Computed values

Tl8NpS6 (R-3, #148) was studied in r2SCAN+rVV10, where its electron effective mass equals 5.50 m₀. Within r2SCAN+rVV10, C3H7CdCl2NO2 (Pna21) is found to have an electron effective mass of 0.87 m₀. Cu2TiSe3 (P21/m) was studied in r2SCAN+rVV10, where its electron effective mass equals 0.78 m₀. Within r2SCAN+rVV10, Cs2YInI6 (Fm-3m, #225) is found to have an electron effective mass of 0.99 m₀.